Computed values

self-trapped-hole peroxide state (q = +2) in low-density amorphous InGaZnO4 (ρ = 4.75 g/cm³), on atoms within a few angstroms of one oxygen site at the valence band top, originally bonded to zinc at 1.91 and 1.98 Å and indium at 2.06 Å by HSE06 (relaxed in HSE06) (remark: a learned potential made the glass; not checked against measurements, and a related check on crystals missed; one site in one model) => effective electron correlation energy (U) 0.19 eV
non-crystalline Ga2O3, O atom (neighbours Ga at 1.82 Å (which has 3 O), Ga at 1.93 Å (5 O), Ga at 1.96 Å (6 O); 3.02 Å from the defect) at an O vacancy (charge +1; the missing O was bonded to 2 Ga; nearest metals Ga at 1.8 Å, Ga at 1.9 Å, Ga at 2.6 Å, Ga at 3.6 Å and Ga at 3.6 Å) by r²SCAN (remark: not checked against measurements; a learned potential made the glass; the structure isn't a minimum in HSE06; this form is never the stable one in HSE06) => A_iso(¹⁷O) -36.3 MHz, smallest-magnitude principal value of the ¹⁷O hyperfine tensor -14.7 MHz, principal value of A(¹⁷O) with the second-largest magnitude -15.4 MHz, ¹⁷O HFC tensor principal value of greatest magnitude -78.9 MHz
the aqueous cleavage of the Si-O bond of Si(OSiH3)(OH)2-OSiH3 (a cluster model of SiO2) by water (helped by F⁻), 3 further explicit waters, etchant at 1 mol/L, associative path by B3LYP-D4/C-PCM (remark: this method missed its lab check) => Gibbs free energy increase at 25 °C between the two points that define the ωB97M-V barrier 81.2 kJ/mol
O2(ads) → 2 O(ads) on Ru(10-15) with 8.9 preadsorbed O atoms per nm², supercell area of 1.35 nm² by r2SCAN+rVV10//rev-vdW-DF2 (remark: not checked against measurements; the layer rearranges into a higher form than its reference, and a lower one may exist; the search may have missed a lower arrangement of the layer) => reaction energy at infinite separation of the adsorbed species -2.13 eV